Calculations on a neutral Sn vacancy (VSn) (next to 1 Ge and 3 Sn) in Sn$_3$Ge$_3$Si$_2$ (space group R3m) (32-atom supercell, referenced to the pure elements) with r2SCAN meta-GGA yield a defect formation enthalpy ΔH$_f$ of 0.48 eV.

With DFT (PBEsol), we obtain for a neutral Rh antisite on the P site (RhP) (next to 3 Rh) in La$_2$RhPtP$_2$ (space group P3m1) (54-atom supercell, referenced to the pure elements) (remark: doubtful) a defect formation enthalpy ΔH$_f$ of 3.00 eV.

Calculations on a neutral P vacancy (VP) in SrAl$_2$P$_2$ (space group P6$_3$/mmc) (40-atom supercell, referenced to the pure elements) with PET-OMat-S (machine-learned potential) yield a defect formation enthalpy ΔH$_f$ of 3.35 eV.

With r2SCAN+rVV10, we obtain for neutral F in an interstitial position (F$_{i}$) in Mg$_5$MnS$_6$ (space group C2/m) (36-atom supercell, referenced to the pure elements) a defect formation enthalpy ΔH$_f$ of -1.26 eV.

With DFT (PBEsol), we obtain for a neutral P vacancy (VP) (site 3 of 3) in Ga$_2$Al$_2$P$_3$As (space group Pm) (32-atom supercell, referenced to the pure elements) a defect formation enthalpy ΔH$_f$ of 3.66 eV.

With r2SCAN meta-GGA, we obtain for a neutral Cr vacancy in Nb2CrMn (space group P4/mmm) (32-atom cell, from the pure elements) a defect formation enthalpy ΔH$_f$ of 1.47 eV.

With OFR2, we obtain for a neutral Mg vacancy (VMg) (next to 10 Mg and 2 Nb) in Mg$_{14}$NbBi (space group P-6m2) (48-atom supercell, referenced to the pure elements) (remark: doubtful: it includes the strain energy of another functional's geometry) a defect formation enthalpy ΔH$_f$ of 1.39 eV.

Calculations on a neutral Sb vacancy (VSb) in Ge$_2$BiSbSe$_5$ (space group Cm) (36-atom supercell, referenced to the pure elements) with r2SCAN meta-GGA yield a defect formation enthalpy ΔH$_f$ of 1.29 eV.

Calculations on a neutral Ti vacancy (VTi) (next to 6 C) in Ti$_4$C$_3$O (space group R-3m) (32-atom supercell, referenced to the pure elements) with mBEEF (remark: doubtful: it includes the strain energy of another functional's geometry) yield a defect formation enthalpy ΔH$_f$ of 6.77 eV.

With r2SCAN+D3(BJ), we obtain for a neutral S vacancy (VS) (site 4 of 6) in Cd$_5$ZnS$_6$ (space group Pm) (24-atom supercell, referenced to the pure elements) (remark: doubtful: it includes the strain energy of another functional's geometry) a defect formation enthalpy ΔH$_f$ of 3.41 eV.

Calculations on a neutral Nb antisite on the W site (NbW) in Nb$_2$WSi$_6$ (space group C222) (36-atom supercell, referenced to the pure elements) with PET-MAD-S 1.6 (machine-learned potential) yield a defect formation enthalpy ΔH$_f$ of -0.95 eV.

Calculations on a neutral O interstitial in Sr3Au4Cu2 (space group C2/m) (27-atom cell, from the pure elements) with HSE06 hybrid DFT (remark: doubtful: it includes the strain energy of another functional's geometry) yield a defect formation enthalpy ΔH$_f$ of -2.53 eV.

With r2SCAN meta-GGA, we obtain for a neutral Mg vacancy in MgZn2WO6 (space group R3) (40-atom cell, from the pure elements) (remark: doubtful: it includes the strain energy of another functional's geometry) a defect formation enthalpy ΔH$_f$ of 9.01 eV.

With DFT (PBEsol), we obtain for the neutral Si self-interstitial (Si$_{i}$) in RbAgSiF$_6$ (space group P312) (27-atom supercell, referenced to the pure elements) a defect formation enthalpy ΔH$_f$ of 3.08 eV.

Calculations on a neutral C vacancy (VC) (site 2 of 5) in Nb$_2$Si$_3$C$_5$ (space group P3m1) (40-atom supercell, referenced to the pure elements) with PET-MAD-S 1.6 (machine-learned potential) yield a defect formation enthalpy ΔH$_f$ of 2.30 eV.

With SOGGA, we obtain for a neutral W vacancy (VW) in a sheet of NbWS$_2$Te$_2$ (36-atom supercell, referenced to the pure elements) (remark: doubtful: it includes the strain energy of another functional's geometry) a defect formation enthalpy ΔH$_f$ of 3.55 eV.

With MACE-MPA-0+D3(BJ) (machine-learned potential), we obtain for a neutral O vacancy (3-fold site) in Zr3PbO8 (space group I-42m) (24-atom cell, from the pure elements) a defect formation enthalpy ΔH$_f$ of 1.69 eV.

Calculations on a neutral Si vacancy (VSi) (4-fold site) in SrRuSi$_3$ (space group I4mm) (25-atom supercell, referenced to the pure elements) with HSE06 hybrid DFT (remark: doubtful: it includes the strain energy of another functional's geometry) yield a defect formation enthalpy ΔH$_f$ of 2.16 eV.

Calculations on a neutral Te vacancy (Vac$_{Te}$) (site 3 of 4) in Mo$_3$VSe$_4$Te$_4$ (space group P1) (24-atom supercell, referenced to the pure elements) with r2SCAN+rVV10 yield a defect formation enthalpy ΔH$_f$ of 2.51 eV.

Calculations on a neutral Cd vacancy in Cs4CdZnPb2 (space group C2/m) (32-atom cell, from the pure elements) with r2SCAN+rVV10 yield a defect formation enthalpy ΔH$_f$ of 1.05 eV.

With r2SCAN+rVV10, we obtain for a neutral S vacancy (VS) (6-fold site) in Mn$_2$Ga$_2$S$_5$ (space group P-3m1) (36-atom supercell, referenced to the pure elements) (remark: not the ground state) a defect formation enthalpy ΔH$_f$ of 3.85 eV.

Calculations on a neutral Ti antisite on the Ru site (TiRu) in Ti$_2$Ru (space group Cmcm) (36-atom host supercell, Ti-rich regime) with PET-MAD-S 1.6 (machine-learned potential) yield a defect formation enthalpy ΔH$_f$ of 0.25 eV.

With PET-OMat-S (machine-learned potential), we obtain for a neutral B vacancy (VB) (site 1 of 4) in B$_2$NP (space group R3m) (32-atom supercell, referenced to the pure elements) a defect formation enthalpy ΔH$_f$ of 2.99 eV.

With PET-OMat-S (machine-learned potential), we obtain for a neutral Al vacancy (VAl) (14-fold site) in Pd$_4$CuAl$_3$ (space group P4/mmm) (32-atom supercell, referenced to the pure elements) a defect formation enthalpy ΔH$_f$ of 1.89 eV.